Calculated properties

When diffusion of the pair of substitutional Nb and a vacancy on Ni sites along the Σ3 (112)[1-10] symmetric tilt grain boundary in CsCl-type NiAl is calculated with RPBE (remark: not checked against measurements), the energy of the defect at the boundary minus that of the same defect in bulk NiAl is -0.75 eV.